When the etch step (*Ge)3GeBr + H(g) → (*Ge)2GeHBr + *Ge• (H• breaking the Ge-Ge back bond) on Br-Ge(111) surface with each top Ge atom singly terminated (cell area 1.25 nm²) is calculated with transition-state theory on RPBE//r2SCAN+rVV10 (remark: r2SCAN+rVV10 missed its lab check on barriers; a lower path may exist; for an etchant aimed at that atom, though a free one may go elsewhere; semilocal DFT tends to lower or remove radicals' barriers; the saddle may be that of another motion), the log10 of the rate of crossing the barrier in s⁻¹ (from the gas at 1 Torr, per free site, 25 °C) is -2.9, the log10 of the rate of crossing the barrier in s⁻¹ (from the gas at 1 Torr, per free site, 250 °C) is 0.6 and the log10 of the rate of crossing the barrier in s⁻¹ (from the gas at 1 Torr, per free site, 600 °C) is 2.5.
We ran transition-state theory on HSE06-D3(BJ)//r2SCAN+rVV10 with a ωB97M-V cluster correction on the reaction O-AlEt2* + H2O2 → O-AlEt(OOH)* + C2H6 (co-reactant's ligand exchange; following O-H* + AlEt3 → O-AlEt2* + C2H6; the grafted Al is bonded to one O and one OH of the surface) on α-cristobalite SiO₂(101) surface with 4.9 single silanol groups/nm² (cell area 1.63 nm²) (remark: r2SCAN+rVV10 missed its lab check on barriers) and found that its log10 of the rate of crossing the barrier in s⁻¹ (from the gas at 1 Torr, per free site, 100 °C) is -0.1, its log10 of the rate of crossing the barrier in s⁻¹ (from the gas at 1 Torr, per free site, 200 °C) is -0.1, its log10 of the rate of crossing the barrier in s⁻¹ (from the gas at 1 Torr, per free site, 300 °C) is 0.0, its log10 of the rate of crossing the barrier in s⁻¹ (from the gas at 1 Torr, per free site, 400 °C) is 0.1, its log10 of the rate constant of crossing the barrier in s⁻¹ (from the adsorbed state, 100 °C) is 1.3 and its log10 of the rate constant of crossing the barrier in s⁻¹ (from the adsorbed state, 200 °C) is 3.7.
We ran transition-state theory on ωB97M-V//r2SCAN+rVV10 on the ligand transfer F* + SiCl(CH3)3 → Cl* + SiF(CH3)3, which hands Cl to a top Si atom (originally bonded to 3 N and 1 F) on β-Si₃N₄(0001) with F and NH coverages of 6.0 and 6.0 nm⁻², respectively (1.50 nm² supercell) (remark: r2SCAN+rVV10 missed its lab check on barriers) and found that its log10 of the rate of crossing the barrier in s⁻¹ (from the gas at 1 Torr, per free site, 150 °C) is -24.0, its log10 of the rate of crossing the barrier in s⁻¹ (from the gas at 1 Torr, per free site, 250 °C) is -19.5, its log10 of the rate of crossing the barrier in s⁻¹ (from the gas at 1 Torr, per free site, 350 °C) is -16.4, its log10 of the rate constant of crossing the barrier in s⁻¹ (from the adsorbed state, 150 °C) is -17.7, its log10 of the rate constant of crossing the barrier in s⁻¹ (from the adsorbed state, 250 °C) is -12.2 and its log10 of the rate constant of crossing the barrier in s⁻¹ (from the adsorbed state, 350 °C) is -8.5.